Computed values

- calcium metaborate(II): r²SCAN rms displacement at 298 K (Ca, a) 0.070 Å, rms displacement at 298 K (Ca, b) 0.082 Å, rms displacement at 298 K (Ca, c) 0.073 Å, rms displacement at 298 K (B, a) 0.072 Å, rms displacement at 298 K (B, b) 0.082 Å, rms displacement at 298 K (B, c) 0.063 Å
- tetragonal TiMgAg2S4 (I-4, #82): r²SCAN rms displacement at 298 K (S, c) 0.144 Å, rms displacement at 298 K (S, perpendicular to c) 0.135 Å
- monoclinic MoGaO3 (C2/c, #15): r2SCAN+U rms displacement at 298 K (Ga, a) 0.068 Å, rms displacement at 298 K (Ga, b) 0.076 Å, rms displacement at 298 K (Ga, c) 0.076 Å, rms displacement at 298 K (Mo, a) 0.067 Å, rms displacement at 298 K (Mo, b) 0.069 Å, rms displacement at 298 K (Mo, c) 0.066 Å
- zeta-dimanganese nitride: r²SCAN rms displacement at 298 K (Mn, a) 0.072 Å, rms displacement at 298 K (Mn, b) 0.074 Å, rms displacement at 298 K (Mn, c) 0.074 Å, rms displacement at 298 K (N, a) 0.074 Å, rms displacement at 298 K (N, b) 0.073 Å, rms displacement at 298 K (N, c) 0.074 Å
- orthorhombic Cr6HoGe6 (Amm2, #38): r²SCAN rms displacement at 298 K (Ho, a) 0.070 Å, rms displacement at 298 K (Ho, b) 0.079 Å, rms displacement at 298 K (Ho, c) 0.069 Å, rms displacement at 298 K (Cr, a) 0.069 Å, rms displacement at 298 K (Cr, b) 0.072 Å, rms displacement at 298 K (Cr, c) 0.075 Å
- inverse spinel magnesium orthostannate (Imma, #74): r²SCAN rms displacement at 298 K (Mg, a) 0.071 Å, rms displacement at 298 K (Mg, b) 0.072 Å, rms displacement at 298 K (Mg, c) 0.071 Å, rms displacement at 298 K (Sn, a) 0.064 Å, rms displacement at 298 K (Sn, b) 0.051 Å, rms displacement at 298 K (Sn, c) 0.057 Å
- monoclinic Ca2V2O9 (C2/c, #15): r²SCAN rms displacement at 298 K (O, a) 0.172 Å, rms displacement at 298 K (O, b) 0.153 Å, rms displacement at 298 K (O, c) 0.215 Å
- MnSiO3 (Pbcn): r2SCAN+U rms displacement at 298 K (O, a) 0.089 Å, rms displacement at 298 K (O, b) 0.113 Å, rms displacement at 298 K (O, c) 0.093 Å